First-principles data

| Formula | Symmetry | System | Theory | Result |
|---|---|---|---|---|
| MgNi4P3 | P4/mmm | - | isotropic Eliashberg theory in r2SCAN | isotropic Eliashberg Tc (r2SCAN, SOC-corrected where applicable) 0.3 K |
| rhombohedral Ca2 In1 Rh3 | R-3m, No. 166 | spin-orbit: if heavy | isotropic Eliashberg theory in r2SCAN | isotropic Eliashberg Tc (r2SCAN, SOC-corrected where applicable) 1.0 K |
| LiNi4H5 | I4/m | spin-orbit: if heavy | isotropic Eliashberg theory in r2SCAN | isotropic Eliashberg Tc (r2SCAN, SOC-corrected where applicable) 2.0 K |
| TaNb2Sn | P42/mmc | spin-orbit: if heavy | Eliashberg theory (on r2SCAN's linear response, with PBEsol's spin-orbit correction) | isotropic Eliashberg Tc (r2SCAN, SOC-corrected where applicable) 13.3 K; r2SCAN superconducting critical temperature from the anisotropic Eliashberg equations with any spin–orbit coupling (SOC) correction applied 14.4 K; electron-phonon coupling strength 1.28; logarithmically averaged phonon energy ħω_log 12.7 meV; γ (r2SCAN, with SOC correction if any) 24.20 mJ/(mol K²); r2SCAN London penetration depth λL in the clean limit, including any SOC correction 91 nm |
| orthorhombic Pb1 Pd1 | Pnma, No. 62 | spin-orbit: if heavy | Eliashberg theory (on r2SCAN's linear response, with PBEsol's spin-orbit correction) | isotropic Eliashberg Tc (r2SCAN, SOC-corrected where applicable) 0.4 K; r2SCAN superconducting critical temperature from the anisotropic Eliashberg equations with any spin–orbit coupling (SOC) correction applied 0.4 K; r2SCAN electron-phonon coupling constant λ including any spin-orbit correction 0.48; logarithmic average phonon frequency ω_log in r2SCAN, including any spin-orbit correction 6.7 meV; γ (r2SCAN, with SOC correction if any) 2.48 mJ/(mol K²); r2SCAN London penetration depth λL in the clean limit, including any SOC correction 54 nm |
| rhombohedral Ga2 Nb3 Ti3 | R32, No. 155 | spin-orbit: if heavy | isotropic Eliashberg theory in r2SCAN | isotropic Eliashberg Tc (r2SCAN, SOC-corrected where applicable) 21.1 K |
| hexagonal Ge3 Lu3 Sc2 | P63/mcm, No. 193 | spin-orbit: if heavy | Eliashberg theory (on r2SCAN's linear response, with PBEsol's spin-orbit correction) | isotropic Eliashberg Tc (r2SCAN, SOC-corrected where applicable) 0.0 K; r2SCAN superconducting critical temperature from the anisotropic Eliashberg equations with any spin–orbit coupling (SOC) correction applied 0.0 K; r2SCAN electron-phonon coupling constant λ including any spin-orbit correction 0.22; logarithmic average phonon frequency ω_log in r2SCAN, including any spin-orbit correction 17.0 meV; γ (r2SCAN, with SOC correction if any) 12.61 mJ/(mol K²); λ⟨ω²⟩ (r2SCAN, with any SOC correction) 90 meV² |
| cubic Al1 O1 Sc3 | Pm-3m, No. 221 | spin-orbit: if heavy | isotropic Eliashberg theory in r2SCAN | isotropic Eliashberg Tc (r2SCAN, SOC-corrected where applicable) 0.5 K |
| tetragonal Ni2 Pt1 Ta1 | I4/mmm, No. 139 | spin-orbit: if heavy | Eliashberg theory (on r2SCAN's linear response, with PBEsol's spin-orbit correction) | isotropic Eliashberg Tc (r2SCAN, SOC-corrected where applicable) 0.0 K; r2SCAN superconducting critical temperature from the anisotropic Eliashberg equations with any spin–orbit coupling (SOC) correction applied 0.0 K; r2SCAN electron-phonon coupling constant λ including any spin-orbit correction 0.21; logarithmic average phonon frequency ω_log in r2SCAN, including any spin-orbit correction 16.8 meV; γ (r2SCAN, with SOC correction if any) 4.42 mJ/(mol K²); λ⟨ω²⟩ 76 meV² |
| tetragonal Ca1 In2 Nb1 Ti2 | P4/mmm, No. 123 | spin-orbit: if heavy | isotropic Eliashberg theory in r2SCAN | isotropic Eliashberg Tc (r2SCAN, SOC-corrected where applicable) 1.6 K |
| LaB2C2 | P4/mbm | spin-orbit: if heavy | isotropic Eliashberg theory in r2SCAN | isotropic Eliashberg Tc (r2SCAN, SOC-corrected where applicable) 0.1 K |
| cubic N3 Y4 | I-43m, No. 217 | spin-orbit: if heavy | isotropic Eliashberg theory in r2SCAN | isotropic Eliashberg Tc (r2SCAN, SOC-corrected where applicable) 0.0 K |
| cubic Al1 Ni1 Si1 | F-43m, No. 216 | spin-orbit: if heavy | isotropic Eliashberg theory in r2SCAN | isotropic Eliashberg Tc (r2SCAN, SOC-corrected where applicable) 0.2 K |
| hexagonal VSi2 | - | spin-orbit: if heavy | isotropic Eliashberg theory in r2SCAN | isotropic Eliashberg Tc (r2SCAN, SOC-corrected where applicable) 0.6 K |
| L12 AgAu3 | - | spin-orbit: if heavy | Eliashberg theory (on r2SCAN's linear response, with PBEsol's spin-orbit correction) | isotropic Eliashberg Tc (r2SCAN, SOC-corrected where applicable) 0.0 K; r2SCAN superconducting critical temperature from the anisotropic Eliashberg equations with any spin–orbit coupling (SOC) correction applied 0.0 K; r2SCAN electron-phonon coupling constant λ including any spin-orbit correction 0.22; logarithmic average phonon frequency ω_log in r2SCAN, including any spin-orbit correction 8.6 meV; γ (r2SCAN, with SOC correction if any) 3.20 mJ/(mol K²); λ⟨ω²⟩ 23 meV² |
| tetragonal Li2 Nb5 Pd1 | P4/nmm, No. 129 | spin-orbit: if heavy | isotropic Eliashberg theory in r2SCAN | isotropic Eliashberg Tc (r2SCAN, SOC-corrected where applicable) 8.9 K |
| cubic Ga2 Pd1 | Fm-3m, No. 225 | spin-orbit: if heavy | isotropic Eliashberg theory in r2SCAN | isotropic Eliashberg Tc (r2SCAN, SOC-corrected where applicable) 3.4 K |
| cubic Tc2 Ti1 V1 | Fm-3m, No. 225 | spin-orbit: if heavy | isotropic Eliashberg theory in r2SCAN | isotropic Eliashberg Tc (r2SCAN, SOC-corrected where applicable) 0.5 K |
| AsS2 | P-3m1 | spin-orbit: if heavy | isotropic Eliashberg theory in r2SCAN | isotropic Eliashberg Tc (r2SCAN, SOC-corrected where applicable) 7.2 K |
| rhombohedral B1 S1 Zr2 | R-3m, No. 166 | spin-orbit: if heavy | isotropic Eliashberg theory in r2SCAN | isotropic Eliashberg Tc (r2SCAN, SOC-corrected where applicable) 0.2 K |